First-principles data

cubic OsRhAl2 (space group Fm-3m), (110) facet, thickness t = 12.7 Å by PET-OMat-S (machine-learned potential) => surface formation energy 2.18 J/m²
α-Bi2Pd, (001) facet, thickness t = 11.2 Å by r2SCAN (remark: doubtful: it includes the strain energy of another functional's geometry) => surface formation energy 0.40 J/m²
Mg3Zn2CdTe6 (space group P31m), (10-10) surface, 13.4 Å film by r2SCAN => surface formation energy 0.30 J/m²
trigonal CdHgSTe (space group P3m1), (11-20) facet, thickness t = 8.7 Å by LAK (remark: doubtful: it includes the strain energy of another functional's geometry) => surface formation energy 0.14 J/m²
C54 TiGe2 (space group Fddd), (100) surface, 7.4 Å film by PBE (remark: doubtful: it includes the strain energy of another functional's geometry) => surface formation energy 1.54 J/m²
cubic MgO (space group Fm-3m), (001) facet, thickness t = 6.3 Å by PW91 => surface formation energy 0.90 J/m²; vs observed: surface energy 1.2 J/m² ((001) face, extrapolated to 0 K, cleavage or contact angle)
Mg2HgZnTe4 (space group R3m), (11-20) surface, 9.1 Å film by PET-MAD-S 1.6 (machine-learned potential) => surface formation energy 0.30 J/m²
Fe (space group Fm-3m), (001) surface, 13.6 Å film by r2SCAN (remark: doubtful) => surface formation energy 3.71 J/m²; vs observed: Fe (δ, Im-3m): mean surface energy 2.08 J/m² (solid at melting point)